First-principles data

transition-state theory on r2SCAN+rVV10 (no better than guessing on published processes) run on bare Cu(111) surface relative to amorphous HfO2 with 6.7 OH nm⁻², initial uptake of tetrakis(tert-butoxo)hafnium with no inhibitor, precursor partial pressure 10 Pa (remark: this method missed its lab check on sticking probabilities; first steps on ideal surfaces, not a film's selectivity; one patch of a glass that a learned potential made; the limits are for a further step that takes 1 s or no time; this approach missed its lab check on selectivity) finished: minimum log10 ratio of the uptake rate on Cu(111) to that on HfO2 at 350 °C = -3.9, upper bound for the uptake rate on Cu(111) relative to that on HfO2, as log10, at 350 °C = -0.2